formula, space group, case, method, result
ScAuIn, "F-43m, No. 216", -, r²SCAN, calculated density 8.64 g/cc; E_compound − E_competing phases 64 meV per atom; E_coh 3.97 eV per atom; D(E_F) 1.09 per eV per atom
Ba5CaIr4O18, "P1, No. 1", -, r²SCAN, elastic shear modulus 25 GPa; Young's modulus of elasticity 65 GPa
CdGaSbS, Pca21, -, G0W0@r2SCAN, theoretical G₀W₀ gap 1.47 eV
Li2BeSiO4, "C2221, No. 20", -, an optimally tuned hybrid, theoretical VBM–CBM gap 9.74 eV
Zn2WO4, C2/c, Ag on Zn's site, "r2SCAN, against HSE06's band edges", "donor level below the CBM 1.45 eV; acceptor level position above E_v 0.42 eV; deepest defect energy level (above the VBM or below the CBM, whichever is closer) 0.42 eV; photon energy ħω_max at the maximum of the defect emission band 0.90 eV; classical barrier for nonradiative carrier capture 0.42 eV"
Hf3N2, "P63mc, No. 186", -, r2SCAN+rVV10, mean atomic volume 13.8 A^3/atom
Na2ZnGeS4, I-4, -, r2SCAN+rVV10, calculated density 2.92 g/cc; E_compound − E_competing phases 14 meV per atom; E_coh 3.52 eV per atom
(101)-oriented ScZr2Co surface, "Pnma, No. 62", no spin, r²SCAN, E_surf 1.70 J m-2
Cu2CdSnTeSe3, "Cm, No. 8", -, HSE06+D3, magnetic moment per atom 0.00 μB/atom
(10-17)-oriented Ta5W2 surface, "R-3m, No. 166", -, r²SCAN, E_surf 2.86 J m-2
Mg8Hg8Cd15ZnSe32, "P-4, No. 81", -, HSEsol, theoretical VBM–CBM gap 1.54 eV
Zr2ON2, "C2/m, No. 12", substitutional Pb on the Zr site (Pb_Zr), "r2SCAN, against HSE06's band edges", acceptor level position above E_v 2.33 eV
La12Ag3InGe4S28, "P3, No. 143", no spin, r2SCANh, calculated density 4.85 g/cc
HgCd4Te5, "R3m, No. 160", -, r2SCAN+rVV10, mean atomic volume 34.6 A^3/atom
Mg3ZnSe4, "Pmn21, No. 31", -, r²SCAN, magnetic moment per atom 0.00 μB/atom
FePO4·H2O, "C2/c, No. 15", -, r2SCAN+U, mean atomic volume 9.8 A^3/atom